{"compound": "amorphous SiO2 with 4.1 OH/nm²", "system": "bis(cyclopentadienyl)dihydridomolybdenum adsorbed on a full inhibitor layer of bis(dimethylamino)dimethylsilane (bound by SiMe2(NMe2)2 + H* → SiC4H12N* + C2H7N; 2.1 per nm²), less one molecule per cell,, 1.45 nm² cell", "method": "transition-state theory on HSE06-D3(BJ)//r²SCAN+rVV10", "remark": "not checked against measurements; one patch of a glass that a learned potential made; the reference layer relaxed to a lower form; the slab has a lower form; with estimated vibrations", "Arrhenius activation energy for molecular desorption (250 °C) [eV]": 0.76, "log10 of the first-order rate constant for molecular desorption in s⁻¹ at 150 °C": 7.9, "log10 of the first-order rate constant for molecular desorption in s⁻¹ at 250 °C": 9.7, "log10 of the first-order rate constant for molecular desorption in s⁻¹ at 350 °C": 10.9}
{"compound": "bare Ru(0001)", "system": "bis(ethylcyclopentadienyl)ruthenium adsorbed on a full inhibitor layer of aniline (bound by aniline → C6H6N* + ½ H2; 1.9 per nm²), less one molecule per cell,, 1.57 nm² cell", "method": "transition-state theory on r²SCAN+rVV10", "remark": "not checked against measurements; with estimated vibrations", "Arrhenius activation energy for molecular desorption (250 °C) [eV]": 2.25, "lg(A/s⁻¹) for desorption of the undissociated molecule, T = 250 °C": 18.5, "log10 of the first-order rate constant for molecular desorption in s⁻¹ at 150 °C": -8.3, "log10 of the first-order rate constant for molecular desorption in s⁻¹ at 250 °C": -3.2, "log10 of the first-order rate constant for molecular desorption in s⁻¹ at 350 °C": 0.3}
{"compound": "amorphous Si3N4 with 4.3 NH2 and 4.3 NH per nm²", "system": "Mo(C6H6)2 adsorbed, 1.16 nm² cell", "method": "transition-state theory on ωB97M-V//r²SCAN+rVV10", "remark": "not checked against measurements; a structure isn't fully relaxed; one patch of a glass that a learned potential made; the slab has a lower form", "Arrhenius activation energy for molecular desorption (250 °C) [eV]": 0.82, "log10 of the first-order rate constant for molecular desorption in s⁻¹ at 150 °C": 6.9, "log10 of the first-order rate constant for molecular desorption in s⁻¹ at 250 °C": 8.8, "log10 of the first-order rate constant for molecular desorption in s⁻¹ at 350 °C": 10.1, "log10 of the first-order rate constant for molecular desorption in s⁻¹ at 450 °C": 10.9}
{"compound": "bare Cu(111)", "system": "bis(ethylcyclopentadienyl)ruthenium adsorbed on a full inhibitor layer of aniline (bound by aniline → C6H6N* + ½ H2; 5.4 per nm²), less one molecule per cell,, 1.48 nm² cell", "method": "transition-state theory on r²SCAN+rVV10", "remark": "not checked against measurements; with estimated vibrations", "Arrhenius activation energy for molecular desorption (250 °C) [eV]": 0.56, "lg(A/s⁻¹) for desorption of the undissociated molecule, T = 250 °C": 18.2, "log10 of the first-order rate constant for molecular desorption in s⁻¹ at 150 °C": 11.5, "log10 of the first-order rate constant for molecular desorption in s⁻¹ at 250 °C": 12.8}
{"compound": "amorphous HfO2 with 6.7 OH/nm²", "system": "pyridine adsorbed, 1.19 nm² cell", "method": "transition-state theory on optB88-vdW//r²SCAN+rVV10", "remark": "not checked against measurements; one patch of a glass that a learned potential made", "Arrhenius activation energy for molecular desorption (250 °C) [eV]": 1.28, "log10 of the first-order rate constant for molecular desorption in s⁻¹ at 150 °C": 1.8, "log10 of the first-order rate constant for molecular desorption in s⁻¹ at 250 °C": 4.7, "log10 of the first-order rate constant for molecular desorption in s⁻¹ at 350 °C": 6.7, "log10 of the first-order rate constant for molecular desorption in s⁻¹ at 450 °C": 8.1}
{"compound": "bare W(110) surface", "system": "bis(cyclopentadienyl)dimethylhafnium adsorbed on a full inhibitor layer of aniline (bound by aniline → C6H6N* + ½ H2; 2.0 per nm²), less one molecule per cell,, 1.48 nm² cell", "method": "transition-state theory on rev-vdW-DF2//r²SCAN+rVV10", "remark": "not checked against measurements; with estimated vibrations", "Arrhenius activation energy for molecular desorption (250 °C) [eV]": 1.68, "log10 of the first-order rate constant for molecular desorption in s⁻¹ at 150 °C": 0.3, "log10 of the first-order rate constant for molecular desorption in s⁻¹ at 250 °C": 4.1, "log10 of the first-order rate constant for molecular desorption in s⁻¹ at 350 °C": 6.7}
{"compound": "bare Mo(110) surface", "system": "HfCl4 adsorbed on a full inhibitor layer of trimethoxy(propyl)silane (bound by Si(nPr)(OMe)3 → SiC5H13O2* + CH2O* + ½ H2; 2.0 per nm²), less one molecule per cell,, 1.54 nm² cell", "method": "transition-state theory on rev-vdW-DF2//r²SCAN+rVV10", "remark": "not checked against measurements; it binds more strongly between the inhibitors; with estimated vibrations", "Arrhenius activation energy for molecular desorption (250 °C) [eV]": 2.29, "log10 of the first-order rate constant for molecular desorption in s⁻¹ at 150 °C": -10.1, "log10 of the first-order rate constant for molecular desorption in s⁻¹ at 250 °C": -4.9, "log10 of the first-order rate constant for molecular desorption in s⁻¹ at 350 °C": -1.4}
{"compound": "amorphous Al2O3 with 7.2 OH/nm²", "system": "benzoic acid adsorbed, 1.11 nm² cell", "method": "transition-state theory on r²SCAN+rVV10", "remark": "not checked against measurements; includes a surface proton's move; one patch of a glass that a learned potential made; the slab has a lower form", "Arrhenius activation energy for molecular desorption (250 °C) [eV]": 1.63, "lg(A/s⁻¹) for desorption of the undissociated molecule, T = 250 °C": 19.0, "log10 of the first-order rate constant for molecular desorption in s⁻¹ at 150 °C": -0.4, "log10 of the first-order rate constant for molecular desorption in s⁻¹ at 250 °C": 3.3, "log10 of the first-order rate constant for molecular desorption in s⁻¹ at 350 °C": 5.8, "log10 of the first-order rate constant for molecular desorption in s⁻¹ at 450 °C": 7.6}
{"compound": "clean TiN(100)", "system": "MoF6 adsorbed on a full inhibitor layer of 3-hexyne (bound by hexyne → C6H9* + ½ H2; 2.8 per nm²), less one molecule per cell,, 1.78 nm² cell", "method": "transition-state theory on optB88-vdW//r²SCAN+rVV10", "remark": "not checked against measurements; its electronic state is in doubt; with estimated vibrations", "Arrhenius activation energy for molecular desorption (400 °C) [eV]": 4.31, "log10 of the first-order rate constant for molecular desorption in s⁻¹ at 250 °C": -23.8, "log10 of the first-order rate constant for molecular desorption in s⁻¹ at 400 °C": -14.5, "log10 of the first-order rate constant for molecular desorption in s⁻¹ at 550 °C": -8.6}